With HSE12, we obtain for PdKCsSi₂ in P-6m2 (remark: doubtful) a m_h* (harmonic average over directions) of 0.562 m0.
Calculations on HfCd in P4/nmm with DFT-LDA (remark: doubtful: it includes the strain energy of another functional's geometry) yield a ΔH_f of -0.12 eV/atom.
With EAM (force field), we obtain for W₃Ta in Immm a compression modulus of 274 GPa.
Calculations on ordered Mg₀.₂₅Cd₀.₂₅Hg₀.₅Se in R3m (R3m order with 30% unlike pairs) with SevenNet-0+D3(BJ) (machine-learned potential) yield a volume of 28.4 A^3/atom.